- Ir monomer at a close-packed step on Au(100): RPBE (remark: the same calculation in r2SCAN+rVV10 missed its lab check on metal adatoms; the adatom is metastable, as it's lower once it enters or rearranges the surface; functionals disagree on its spin) Ead at the lower side of the step edge (isolated-atom reference, negative = stable) -3.907 eV
- isolated Rh atom adsorbed at the B-type ledge of Al(111) (triangular microfacet geometry): r2SCAN+rVV10 (remark: this method missed its lab check on metal adatoms; the adatom is metastable, as it's lower once it enters or rearranges the surface) Ead at the lower side of the step edge (isolated-atom reference, negative = stable) -6.779 eV
- single Al adatom at an A step (with a square microfacet) of Ir(111): GGA-PBEsol (remark: the same calculation in r2SCAN+rVV10 missed its lab check on metal adatoms) Ead at the lower side of the step edge (isolated-atom reference, negative = stable) -6.193 eV